First-principles data

| crystal | symmetry | case | method | remark | result | measured |
|---|---|---|---|---|---|---|
| cubic Tl2TeCl6 | Fm-3m | - | DFT-LDA | - | cell parameter a 9.709 Å; ρ_calc 5.436 g/cm^3; mean distance to the closest neighbouring atom 2.712 Å; mean interatomic distance between thallium and its 12 nearest neighbouring atoms 3.434 Å | a = 10.13 Å (K2PtCl6 type (J1_1)) |
| tetragonal Ag-Cu-Al compound Ag2CuAl | P4/mmm | - | GGA-PBE | - | mean density of states in a window of roughly ±0.4 eV centred on EF 0.281 states/eV per atom | - |
| tetragonal strontium hafnium tantalum oxide (Sr2HfTaO6) | P4/mmm | 1/1 superlattice | GGA-PBEsol | - | mean density of states in a window of roughly ±0.4 eV centred on EF 0.178 states/eV per atom; shear modulus (VRH average) 89.48 GPa; Hill Young's modulus EH 231.5 GPa; νH 0.294; isotropic aggregate VP 6.255 km/s; S-wave velocity of the polycrystalline material 3.380 km/s | - |
| In2Ga2Sb3As | Cm | 1 + 1 superlattice | GGA-PBEsol | - | calculated bandgap 0.0 eV | - |
| orthorhombic indium gallium aluminum phosphide (In2GaAlP4) | Pmm2 | - | DFT-LDA | - | ρ_calc 4.205 g/cm^3; mean distance to the closest neighbouring atom 2.399 Å; cell parameter a 3.971 Å; cell length b 7.947 Å; c-axis length 5.634 Å; mean interatomic distance between phosphorus and its 4 nearest neighbouring atoms 2.437 Å | - |
| hexagonal HCdOBr | P63mc | - | GW (G0W0 from PBE) | - | calculated bandgap 3.3 eV | - |
| ScSbTe3 | - | sheet, two layers, parallel, Te over Sb | PBE+D3(BJ) | - | interlayer binding energy Eb of the two sheets 0.389 J m⁻² | - |
| Ni2SeS | P-6m2 | 1 + 1 superlattice | r2SCAN+rVV10 | - | mean density of states in a window of roughly ±0.4 eV centred on EF 0.704 states/eV per atom | - |
| WSe2 | - | sheet, two layers, parallel, Se over W | rev-vdW-DF2 | - | cell parameter a 3.302 Å; mean distance to the closest neighbouring atom 2.545 Å; distance between the outermost atomic planes 9.932 Å; center-to-center interlayer distance 6.560 Å | - |
| rhombohedral silver tantalum oxide (AgTaO3) | R-3c | - | r²SCAN | - | electron effective mass 0.47 m0 | - |
| hexagonal W-Ru-Co compound WRu2Co | P-6m2 | - | DFT-LDA | - | mean density of states in a window of roughly ±0.4 eV centred on EF 1.167 states/eV per atom; near-EF spin polarization 0.13 %; max. atomic spin moment ms 0.898 Bohr magnetons | - |
| trigonal hafnium tungsten nitride (HfWN2) | P-3m1 | - | GGA-PBEsol | doubtful: it includes the strain energy of another functional's geometry | formation enthalpy -0.9 eV per atom | - |
| tantalum sulfide (TaS2) | - | atomically thin sheet, bilayer, one layer rotated by 180°, S directly above Ta | rev-vdW-DF2 | - | mean density of states in a window of roughly ±0.2 eV centred on EF 0.756 states/eV per atom; interlayer binding energy Eb of the two sheets 0.393 J m⁻² | - |
| BiSbSe2Te | - | atomically thin sheet, bilayer, parallel stacking, Se over Sb | PBEsol+D3 | - | valence band maximum below the vacuum level 5.4 eV | - |
| orthorhombic Y-Ir-Mg-Al compound Y2Ir2MgAl | Pmma | 2/2 superlattice | GGA-PBEsol | - | mean atomic volume 19 Å^3/atom | - |
| hexagonal W-Mo-Co compound WMoCo6 | P-6m2 | - | SevenNet-0 (machine-learned potential) | - | elastic stiffness constant C44 65.74 GPa; largest normal-mode wavenumber at the simulation cell's Brillouin-zone center 281.1 cm⁻¹ | - |